{"compound": "(001)-oriented C11b tungsten silicide surface", "system": "15.7 Å thick film", "observed": "WSi2 (I4/mmm): work function 4.7 eV (300 K)", "method": "DFT-PBE", "electron work function [eV]": 4.5}
{"compound": "(001)-oriented aluminium nitride surface", "space_group": "Fm3̄m, cubic", "system": "6.1 Å thick film", "observed": "AlN (P63mc): ionisation energy 9.5 eV (air-exposed epitaxial film, unchanged after sputter and anneal, synchrotron ARUPS)", "method": "DFT-HSE06", "valence band maximum below the vacuum level [eV]": 5.7}
{"compound": "InAl3As4", "space_group": "Cm", "method": "DFT-PBEsol", "lattice parameter a [Å]": 13.55, "length of lattice vector b [Å]": 4.087, "c-axis length [Å]": 7.076, "density [g/cm³]": 4.264, "average nearest-neighbor distance ⟨dNN⟩ [Å]": 2.472, "lattice parameter β (conventional cell) [°]": 100.0}
{"compound": "SiHfO4", "space_group": "P4/nbm", "system": "(100) surface, 7.5 Å film", "method": "DFT-PBEsol", "average nearest-neighbor distance ⟨dNN⟩ [Å]": 1.742, "geometric slab thickness excluding atomic radii [Å]": 6.783, "shortest interatomic distance [Å]": 1.655}
{"compound": "(001)-oriented B1 baria surface", "system": "16.8 Å thick film", "observed": "BaO (Fm-3m): electron affinity 1 eV", "method": "LAK", "EA [eV]": 0.9}
{"compound": "Sc₃In₅BAl₃N₁₂", "space_group": "P31m, trigonal", "method": "DFT-HSE06", "calculated electronic band gap [eV]": 2.1}
{"compound": "2H-stannic sulfide", "system": "2D form, 5L", "observed": "SnS2 (P-3m1): electron affinity 4.16 eV (single crystal, 300 K, slight surface contamination, possible band bending, XPS and IPES)", "method": "HSEsol", "EA [eV]": 5.1}
{"compound": "TiSi5C6", "space_group": "P3m1", "system": "neutral Si vacancy (site 2 of 5), 48-atom cell, from the pure elements", "method": "DFT-PBE", "remark": "doubtful: it includes the strain energy of another functional's geometry", "E_f [eV]": 6.6}
{"compound": "AlBSb₂", "space_group": "R3m, rhombohedral", "method": "DFT-PBEsol", "DOS within ~0.2 eV of EF [states/eV per atom]": 0.078}
{"compound": "ZrWS₄ (zirconium tungsten sulfide)", "space_group": "P6̄m2, hexagonal", "system": "In_{Zr} center, substituted fraction x = 1/4", "method": "PET-OMat-S (machine-learned potential)", "remark": "doubtful: it includes the strain energy of another functional's geometry", "substitution energy E_sub [eV]": 4.0}
{"compound": "(001)-oriented α-PbO2-type tin(IV) oxide surface", "space_group": "Pbcn, orthorhombic", "system": "10.5 Å thick film", "observed": "SnO2 (P42/mnm): electron affinity 4.8 eV", "method": "DFT-PBEsol", "EA [eV]": 6.7}
{"compound": "tungsten(IV) selenide", "system": "2D form", "method": "DFT (LDA)", "valence band maximum below the vacuum level [eV]": 5.4}
{"compound": "zinc tin trioxide", "space_group": "C2/m, monoclinic", "method": "DFT-PBE", "average distance from Sn to its 6 nearest neighbors [Å]": 2.128}
{"compound": "ScAuGe (scandium gold germanide)", "space_group": "P6₃mc, hexagonal", "system": "(112̄0)-oriented surface, 6.5 Å thick film", "method": "rev-vdW-DF2", "remark": "doubtful: it includes the strain energy of another functional's geometry", "specific surface energy [J/m²]": 1.5}
{"compound": "(110)-oriented zinc-blende indium mononitride surface", "system": "16.1 Å thick film", "observed": "bulk InN (zincblende, F-43m): band gap 0.61 eV (direct)", "method": "DFT-PBE", "calculated lowest direct band-gap energy E_dir [eV]": 0.245}
{"compound": "Cu2GeSe3", "space_group": "Cc", "system": "(010) surface, 17.9 Å film", "method": "r²SCAN+D3(BJ)-ATM", "EA [eV]": 4.6}
{"compound": "Sn3Si4Ge7", "space_group": "I-4m2", "system": "neutral Sn vacancy (site 2 of 2), 28-atom cell", "method": "DFT (LDA)", "maximum atom-resolved spin moment [μB]": 0.000}
{"compound": "rhombohedral AlBiO₃", "method": "MS2", "calculated lowest direct band-gap energy E_dir [eV]": 3.058}
{"compound": "(110)-oriented CuSi₂N₃ surface", "space_group": "Cmc2₁, orthorhombic", "system": "14.2 Å thick film", "method": "DFT-r2SCAN", "EA [eV]": 2.2}
{"compound": "titanium orthosilicate", "space_group": "F4̄3m, cubic", "system": "Al_{Si} center, substituted fraction x = 1/4", "method": "DFT-PBEsol", "total spin moment ms of the cell [μB]": 0.980, "maximum atom-resolved spin moment [μB]": 0.083}
{"compound": "FeCoSi₄ (iron cobalt silicide)", "space_group": "R3̄m, rhombohedral", "system": "(112̄0)-oriented surface, 3.8 Å thick film", "method": "DFT-PBE", "remark": "doubtful", "electron work function [eV]": 4.8}
{"compound": "CsKTaCl6", "space_group": "I-4m2", "method": "DFT-PBE", "remark": "doubtful: the average over energy may be far from the value at the Fermi level itself, and can even change the other way", "DOS within ~0.4 eV of EF [states/eV per atom]": 0.554}
{"compound": "GaAl₃Ta₂Sc₂Si₄", "space_group": "C2, monoclinic", "method": "DFT-PBE", "average distance from Ga to its 10 nearest neighbors [Å]": 2.835, "average distance from Al to its 10 nearest neighbors [Å]": 2.823}
{"compound": "GaInSeTe", "space_group": "R3m, rhombohedral", "method": "PBE+D3(BJ)", "lattice parameter a [Å]": 4.042, "c-axis length [Å]": 24.78, "density [g/cm³]": 5.558, "average nearest-neighbor distance ⟨dNN⟩ [Å]": 2.635, "average spacing between neighboring layers [Å]": 8.259}
{"compound": "Sc₃AlN₄ (scandium aluminum nitride)", "space_group": "P4̄3m, cubic", "system": "Arᵢ⁰ center, supercell of 32 atoms", "method": "DFT-r2SCAN", "calculated maximum bandgap in the neighbourhood of the Fermi energy [eV]": 1.741, "calculated gap between the highest occupied and lowest unoccupied levels [eV]": 1.741}
{"compound": "rock-salt tin monophosphide", "space_group": "Fm3̄m, cubic", "system": "V_{P}⁰ center, in the phosphorus-rich limit, using a cell of 32 atoms", "method": "DFT-PBE", "remark": "doubtful", "E_f [eV]": 0.8}
{"compound": "ceria (ceric oxide)", "system": "(111)-oriented surface, 9.5 Å thick film", "observed": "CeO2 (Fm-3m): electron affinity 4 eV (from conduction band minimum versus vacuum)", "method": "HSEsol", "EA [eV]": 3.9}
{"compound": "AlGa₂Nb₃N₈ (aluminum gallium niobium nitride)", "space_group": "Pm, monoclinic", "method": "DFT (LDA)", "remark": "doubtful: it includes the strain energy of another functional's geometry", "mixing enthalpy with respect to Pm Ga₃Nb₃N₈ and Pm Al₃Nb₃N₈ [meV per atom]": 0.172}
{"compound": "WSeTe", "space_group": "P63mc", "system": "sheet, 3 layers", "method": "r²SCAN+rVV10", "remark": "doubtful", "valence band maximum below the vacuum level [eV]": 3.5}
{"compound": "SiCO₄", "space_group": "C222₁, orthorhombic", "method": "DFT-PBE", "formation enthalpy [eV/atom]": -1.8}
{"compound": "BiSnSbTe₄", "space_group": "R3m, rhombohedral", "method": "DFT-HSE06", "calculated lowest direct band-gap energy E_dir [eV]": 0.478}
{"compound": "(001)-oriented Ni₂GeSi surface", "space_group": "P2₁, monoclinic", "system": "4.6 Å thick film", "method": "r²SCAN+rVV10", "electron work function [eV]": 4.7}